Simulation summary

r2SCAN+rVV10 gives the reaction In-O-H* + GaMe3 → In-O-GaMe2* + CH4 (next cycle's ligand exchange; following O-H* + InMe3 → O-InMe2* + CH4 and then O-InMe2* + H2O → O-InMe(OH)* + CH4 and then O-InMe(OH)* + H2O → O-In(OH)2* + CH4; the grafted In is bonded to one O and one OH of the surface) on (101) surface of α-cristobalite SiO₂ with 4.9 Q³ silanols per nm² (simulation cell of area 1.63 nm²) (remark: this method missed its lab check on barriers; a barrierless path may exist; a higher saddle may lie on the way; the saddle covers only a later part of the step; the starting surface has a lower form) a forward activation energy Ea (from the initial state) of 1.58 eV and an ETS relative to the separated reactants of -0.40 eV.